According to SCAN, TaWB4 (P-6m2) has a N(E) within ~0.4 eV of E$_F$ of 0.219 states/eV per atom. At the PBEsol level, monoclinic Pd$_2$PtCo$_3$O$_6$ (C2/m) ((010)-plane biaxial strain: +1.5%) shows a N(E) within ~0.4 eV of E$_F$ of 0.337 states/eV per atom, an E$_{strain}$ of 6.761 meV/atom and a mean in-plane normal stress in the tension-positive convention of 7.099 GPa.